Calculated properties

1. AlN(0001), with OH on three in four of the top Al atoms and H2O on the rest, surface O atom (bonded to H and Al; accepting an H bond from N, donating an H bond to O; level with the adsorbate-free surface's top heavy atom) beside reacted HNMe2 (turned into C2H8N (with H from the slab, with no bond to the surface)), coverage 1.00 per nm²: PBEsol ΔSCF on r2SCAN+rVV10 geometries (remark: its lab check passed, but had no case like this; the slab has an unscreened polarization field; the surface is metastable, as it has a lower form; the slab's own field lowers the top's lines by roughly 0.55 eV against the substrate's; other products may be lower) core-level O 1s binding energy (from the vacuum level of the adsorbate-free surface, calibrated to one measured line) 536.02 eV
2. monoclinic zirconium(IV) oxide, complex formed by a substitutional Ti impurity at the Zr site and a substitutional F impurity at the O site (TiZr–FO), charge 0, spin 1/2, on the O site with 3 Zr at a mean 2.09 Å, about C1 symmetry, nucleus: O with 1 Ti at 2.08 Å and 3 Zr at 2.14 to 2.24 Å, 2.08 Å from the atom with the most spin: PBEsol on HSE06 geometries (remark: the sign means little, as η is near 1) quadrupole coupling eQVzz/h of ¹⁷O -0.99 MHz
3. non-crystalline In–Ga–Zn oxide with [In]:[Ga]:[Zn] = 1:1:4, O atom (bonded to 2 In, 1 Ga and 1 Zn; 2.92 Å from the defect) at an O vacancy holding one H (charge +1; as H on metal; the missing O was bonded to 2 In and 2 Zn; nearest metals In at 1.9 Å, Zn at 2.0 Å, Zn at 2.2 Å, In at 3.0 Å and Ga at 3.0 Å): r²SCAN (remark: such values missed their lab check; a learned potential made the glass) quadrupole coupling C_Q of ¹⁷O -1.81 MHz, field-gradient asymmetry η 0.71
4. fcc Cu Σ5(210)[001] symmetric tilt grain boundary with substitutional Sc, 0 K tensile test normal to the grain boundary with no lateral cell relaxation, one Sc atom for every 0.14 nm² of boundary, 30-site bicrystal model measuring 3.6 Å in its narrowest direction with a boundary every 12 Å, original gauge length for strain taken as the clean bicrystal's length: r²SCAN (remark: a rearranged structure's, as it gave way in part first, so it may depend much on the loading steps) distance between the Cu-Cu neighbours that the load stretches most (at the highest stress) 4.19 Å, radius of the largest void, to the nearest nucleus (at the highest stress) 2.3 Å, largest lateral slip between neighbouring atoms (at the highest stress) 0.9 Å
5. dimerized Si(100)-(2×1) with one terminal Si-I bond per dimer atom, etch step (*Si)2(*SiI)SiI + MeOH(g) → (*Si)2(*SiI)Si(OCH3) + HI(g) (MeOH replacing I), simulation cell of 1.18 nm²: transition-state theory on HSE06-D3(BJ)//r2SCAN+rVV10 (remark: r2SCAN+rVV10 missed its lab check on barriers; includes the strain of a crowded layer) log10 of the rate of crossing the barrier in s⁻¹ (from the gas at 1 Torr, per free site, 25 °C) -23.3, log10 of the rate of crossing the barrier in s⁻¹ (from the gas at 1 Torr, per free site, 250 °C) -13.2, log10 of the rate of crossing the barrier in s⁻¹ (from the gas at 1 Torr, per free site, 600 °C) -7.6, log10 of the rate constant of crossing the barrier in s⁻¹ (from the adsorbed state, 25 °C) -17.4, log10 of the rate constant of crossing the barrier in s⁻¹ (from the adsorbed state, 250 °C) -5.9, log10 of the rate constant of crossing the barrier in s⁻¹ (from the adsorbed state, 600 °C) 0.2
6. cleavage of MoO₂Cl₂* into MoOCl₂* + O* on a tetragonal MoSi₂(112) slab terminated by Si and pre-covered by 4.0 N(CH₃)₂ per nm², in-plane cell area 1.24 nm²: optB88-vdW//rev-vdW-DF2 (remark: the same calculation in rev-vdW-DF2 missed its lab check on clean surfaces' barriers; the surface itself rearranges) energy of the transition state less that on the clean surface, both relative to the gas 0.01 eV
7. amorphous Al₂O₃ layer on the SnO(001) substrate, Al atom (bonded to 4 O at 1.87 to 1.94 Å and 1 Sn at 2.66 Å; 1.3 Å from the defect's centre; 0.6 Å into the amorphous Al2O3 from the interface) at a regular Sn-Al bond with added H (charge +1; 0.3 Å into the SnO from the interface) in a stack: r2SCAN ΔSCF on HSE06+D3(BJ) geometries (remark: atoms' shifts narrowly missed their lab check; one small model of the interface; the passivant doesn't stay bonded at the defect; the named bond stays whole, and another breaks; the frozen core made Al's shifts 12% off in test molecules) core-level Al 2p binding-energy shift (relative to the same atom without the defect) 0.53 eV
8. SiO₂ (nitrided) on SiC (4H polytype, polar planes), C atom (bonded to 3 Si at 1.80 to 1.82 Å; 1.9 Å from the defect's centre; 3.4 Å into the 4H-SiC from the interface at the C face (000-1) of 4H-SiC) at interstitial H (charge -1; 2.1 Å into the 4H-SiC from the interface at the C face (000-1) of 4H-SiC) in a stack: PBEsol ΔSCF on HSE06 geometries (remark: atoms' shifts narrowly missed their lab check; one small model of the interface) core-level C 1s binding-energy shift (relative to the same atom without the defect) -1.84 eV, initial-state part of the C 1s shift (relative to the same atom without the defect) -1.65 eV, final-state (screening) part of the C 1s shift (relative to the same atom without the defect) -0.19 eV
9. gas-phase ligand-exchange reaction InF₃ + TiCl₄ → InClF₂ + TiCl₃F: ωB97X-D3(BJ) reaction entropy at 298 K and 1 bar 19.3 J/(mol K), zero-point contribution to the reaction enthalpy 0.9 kJ/mol
10. free-standing (-111) slab of monoclinic (P21/c) ZrO₂ with 6 cation layers, 2×1, bare, 2 Y for Zr and 1 O vacancy per cell (89 Å²), dopants in the cation layer just beneath the outermost one: PBEsol on r2SCAN+rVV10 geometries (remark: the same calculation in r2SCAN+rVV10 missed its lab check; includes a move of the O vacancy to the surface) segregation energy from the film's middle (negative if favorable) -0.284 eV per Y
11. near-interface Al_Ga in an a-Al₂O₃/a-InGaZnO₄ stack, 6.3 Å into the amorphous InGaZnO4 from interface 1, at a site bonded to 4 O, Fermi level at the VBM of amorphous InGaZnO4, against fcc Al and α-Ga: r²SCAN (remark: one site in one model; not checked against measurements) formation energy (charge 0) -2.79 eV
12. CH₃C(O)OOH + SiF(OH)₂(CH₂SiH₃) reaction yielding CH₃COOH + SiF(OH)₂(OCH₂SiH₃) in water, in pure water, 1 M undissociated molecules, continuum solvation only: LC-ωPBE-D3(BJ)/SMD//B3LYP-D4 (remark: checked against only a few measurements) Gibbs energy of reaction at 25 °C -300.5 kJ/mol
13. polar o-phase (Pca21) Hf₀.₅Zr₀.₅O₂ (100) film with 3 layers of metal ions and vacuum on both sides, adsorbate-free, polar along c, Hf and Zr ordered in alternate layers: one-shot HSE06 on r2SCAN+rVV10 orbitals and geometries (remark: not checked against measurements; it may have no barrier to the lower form; only metastable; the k-mesh can miss a band edge) electron affinity (from the bulk band edge, polarization's positive face) 2.73 eV, electron affinity (from the bulk band edge, polarization's negative face) 2.86 eV
14. free-standing rutile (P42/mnm) GeO₂(101) slab with 6 cation layers, 2×1 surface supercell (46 Å²), each surface carrying 2 additional O as peroxo species: r2SCAN+rVV10 (remark: not checked against measurements) spacing between cation layers 1 and 2 (counted from the surface, mean of both faces) 2.454 Å, spacing between cation layers 2 and 3 (counted from the surface, mean of both faces) 2.407 Å, spacing between cation layers 3 and 4 (counted from the surface, mean of both faces) 2.408 Å
15. non-crystalline In–Ga–Zn oxide with [In]:[Ga]:[Zn] = 2:3:1, O atom (neighbours Ga at 1.98 Å (which has 5 O), Zn at 2.04 Å (4 O), In at 2.09 Å (5 O), In at 2.21 Å (6 O)), quenched, defect-free, sample ID 8, 1 eV broadening applied, energy calibrant: measured ZnO peak: r2SCAN with a full core hole (remark: such values missed their lab check; a learned potential made the glass) onset of the O K-edge absorption (where the cross-section reaches 0.25 Mb) 531.64 eV, centroid of the O K-edge absorption (over 528 to 548 eV) 538.96 eV, peak energy of the O K-edge absorption (1st of 3 peaks) 534.5 eV, peak energy of the O K-edge absorption (2nd of 3 peaks) 539.1 eV, peak energy of the O K-edge absorption (3rd of 3 peaks) 546.3 eV
16. fluorinated monoclinic HfO₂(001) surface with 7.6 bridging F atoms per nm², F atom (bonded to Hf of the surface; F-surface Hf 2.01 Å) of reacted NF3 (split into NO (with O from the slab, with no bond to the surface) and 3 × F (on Hf)), adsorbate coverage of 0.95 per nm²: r2SCAN ΔSCF on r2SCAN+rVV10 geometries (remark: not checked against measurements; one of several forms of this termination; the surface is metastable, as it has a lower form; other products may be lower) core-level F 1s binding-energy shift (relative to F bonded to N in gaseous NF3) -5.03 eV, initial-state part of the F 1s shift (relative to F bonded to N in gaseous NF3) -2.80 eV, final-state (screening) part of the F 1s shift (relative to F bonded to N in gaseous NF3) -2.23 eV
17. amorphous In-Zn oxide (In:Zn = 2:1), 12 O atoms (those within 4 Å of the defect) at an O vacancy (charge +2; the missing O was bonded to 2 In and 2 Zn; nearest metals Zn at 2.0 Å, In at 2.2 Å, Zn at 2.3 Å, In at 2.4 Å and In at 3.6 Å): r²SCAN (remark: not checked against measurements; a learned potential made the glass; includes a lasting rearrangement of the glass; without the cell's charged background, about 0.2 eV higher per unit of positive charge) mean initial-state O 1s binding-energy shift (relative to the same atoms without the defect) 0.04 eV
18. gaseous B(OEt), name: ethoxoboron: binary-encounter-Bethe (BEB) theory on G0W0 levels//ωB97X-D3(BJ) (remark: not checked against measurements) total electron-impact ionization cross section at 70 eV 8.93 Å², total electron-impact ionization cross section at 100 eV 8.77 Å², total electron-impact ionization cross section at 200 eV 7.05 Å², total electron-impact ionization cross section at 500 eV 4.19 Å², total electron-impact ionization cross section at 1000 eV 2.55 Å²
19. Zn₂SnO₄ (P₄₁₂₂), with 12.5% of Zn replaced by Mo (3.1 × 10^21 cm^-3), periodic neutral impurity centers, 6 O in the first coordination shell, pristine r2SCAN lattice vectors, non-SOC calculation: TASK on r2SCAN geometries (remark: not checked against measurements; the valence band edge is ill-defined) shift on doping of the lowest level into which the valence band edge splits (minority spin) -0.123 eV, spectral weight of the lowest level into which the valence band edge splits (minority spin) 48 %, shift on doping of the second-lowest level into which the valence band edge splits (minority spin) 0.020 eV, spectral weight of the second-lowest level into which the valence band edge splits (minority spin) 26 %
20. HfF4(100), ligand transfer F* + SiHCl(CH3)2 → Cl* + SiHF(CH3)2, which hands Cl to a top Hf atom (originally bonded to 6 F), 1.52 nm² cell: RPBE//r2SCAN+rVV10 (remark: r2SCAN+rVV10 missed its lab check on barriers; a more strongly bound state lies off this path) overall barrier (largest rise from any state to a later one, desorption included) 1.00 eV
21. polar orthorhombic (Pca21) ZrO2 with La on 3.12% of the cation sites, Sc on 3.12% of the cation sites and compensating vacancies on 1.56% of the O sites, stress-free, one quasi-random Zr30LaScO63 cell, uniform polarization reversal with the polar and spacer layers swapping roles: r²SCAN (remark: the same calculation in r2SCAN+rVV10 missed its lab check; real films switch at far lower fields) intrinsic coercive field from the path's steepest slope (forward) 8.2 MV/cm, intrinsic coercive field from the path's steepest slope (backward) 7.2 MV/cm
22. I-covered InP(110) at a coverage of 5.4 I atoms/nm², starting from the clean surface, removal of one surface atom as InI(g), surface area of 1.47 nm² per cell: rev-vdW-DF2//r2SCAN+rVV10 (remark: not checked against measurements; a rebuilt layer, which a real surface needn't reach; an upper bound) removal energy (at the easiest site found, with any ligands taken from the surface) 1.98 eV
23. Nb₄N₃ (I4/mmm), substitutional Sn impurity at the Nb site (SnNb), most stable of the symmetry-inequivalent sites: RPBE on r2SCAN geometries (remark: not checked against measurements) solution energy (against bulk Sn and bulk Nb) 4.19 eV
24. niobium trialuminide (I4/mmm), vacancy-mediated Fe diffusion, at an Al lattice site with a paired Al vacancy, rich limits bounded by the pure elements or by spontaneously forming vacancies, no competing compounds included: PBEsol on r2SCAN geometries (remark: the same calculation in r2SCAN missed its lab check; diffusion in real samples may be far faster) activation energy of diffusion with equilibrium vacancies (Nb-rich) 2.85 eV, activation energy of diffusion with equilibrium vacancies (Al-rich) 3.42 eV
25. the aqueous oxidation of the Ge-Si bond of GeH(SiH3)2-SiH3 (a cluster model of SiGe) by peracetic acid, 3 further explicit waters, etchant at 1 mol/L, one-step oxidation: ωB97M-V/C-PCM//B3LYP-D4 (remark: this method missed its lab check; ωB97M-V's barriers for Ge and SiGe are far above those from measured etch rates) log10 of the Eyring rate per bond in s⁻¹ (25 °C, 1 mol/L of etchant) -8.5
26. the aqueous cleavage of the Ge-O bond of Ge(OH)3-OSiH3 (a cluster model of SiGe's oxide) by HF2⁻, no further explicit waters, etchant at 1 mol/L, associative path: PBE0-D3(BJ)/SMD//B3LYP-D4 (remark: this method missed its lab check; the change with temperature is unreliable; with so few waters the barrier may be far off) log10 of the Eyring rate per bond in s⁻¹ (80 °C, 1 mol/L of etchant) 7.8
27. silicon vacancy close to the Si(111)/SiO₂ interface, 1.5 Å into the Si from interface 2, at a site bonded to 4 Si: HISS (remark: one site in one model; shallow levels aren't counted; the defect moves or rebonds away from this site; includes a wider rearrangement of the stack; the carrier is trapped on other atoms nearby) stable charge with the Fermi level at the VBM of Si 1 e, stable charge with the Fermi level at the CBM of Si -1 e
28. 4H-SiC:In (P63mc, 0.781% of C sites, [In] = 3.8×10²⁰ cm⁻³), neutral impurity under periodic boundary conditions, hexagonal-layer site surrounded by 4 Si, site-symmetry group 3m, cell held at the undoped r2SCAN lattice, without spin-orbit coupling: LAK on r2SCAN geometries (remark: not checked against measurements; another form is close in energy, and other methods may prefer it) calculated mean energy of the lowest minority-spin impurity band in the gap (above the valence band edge) 1.24 eV, calculated bottom of the lowest minority-spin impurity band in the gap (above the valence band edge) 1.21 eV, calculated top of the lowest minority-spin impurity band in the gap (above the valence band edge) 1.26 eV, filling of the lowest minority-spin impurity band in the gap 100 %, share on In of the lowest minority-spin impurity band in the gap 31 %, share on In's neighbors of the lowest minority-spin impurity band in the gap 27 %
29. hydroxylated (0001) surface of α-Al₂O₃ with a bridging OH density of 15.3 nm⁻², Al atom (in CH2Al; bonded to C, and to 3 O of the surface) of the adsorbed product of the step O-AlMe2* → O-Al(CH2)* + CH4 (earlier: AlMe3 monomer binds at O-H and loses Me as CH4), adsorbate coverage of 0.73 per nm²: r2SCAN ΔSCF on r2SCAN+rVV10 geometries (remark: its lab check passed, but had no case like this; the product may have lower forms) core-level Al 2p3/2 binding-energy shift (relative to the substrate's own line) -0.86 eV, initial-state part of the Al 2p3/2 shift (relative to the substrate's own line) -0.94 eV, final-state (screening) part of the Al 2p3/2 shift (relative to the substrate's own line) 0.08 eV
30. Bi atom dissolved interstitially in amorphous Ti₄₂Si₈N₅₀, geometry-optimized from the largest cavities, site average: RPBE on r2SCAN geometries (remark: the same calculation in r2SCAN missed its lab check; a learned potential made the glass; other atoms move most in some hops; single hops understate the barrier to diffusion) barrier of the easiest single hop 2.98 eV, solution energy at the easiest hop's saddle (against bulk Bi) 4.28 eV
31. amorphous In-Zn mixed oxide with a molar In-to-Zn ratio of 1:1, O atom (bonded to 1 In and 3 Zn; 3.78 Å from the defect) at an O vacancy (charge 0; the missing O was bonded to 1 In and 3 Zn; nearest metals In at 1.9 Å, Zn at 2.0 Å, Zn at 2.3 Å, Zn at 2.4 Å and In at 2.9 Å): HSE06 on r2SCAN geometries (remark: such values missed their lab check; a learned potential made the glass; it may ionize in a larger cell) quadrupole coupling C_Q of ¹⁷O 1.93 MHz
32. a-Al₂O₃-coated MoS₂ monolayer, S atom (bonded to 1 S at 2.02 Å and 3 Mo at 2.39 to 2.40 Å; bonded to the added S; 1.4 Å into the monolayer MoS2 from the interface) at S on O's site (charge +2; 0.6 Å into the amorphous Al2O3 from the interface) in a stack: PBEsol ΔSCF on HSE06+D3(BJ) geometries (remark: atoms' shifts narrowly missed their lab check; one small model of the interface; includes a wider rearrangement of the stack; atoms move off their sites) core-level S 2p binding-energy shift (relative to the same atom without the defect) 2.16 eV, initial-state part of the S 2p shift (relative to the same atom without the defect) 2.17 eV, final-state (screening) part of the S 2p shift (relative to the same atom without the defect) -0.01 eV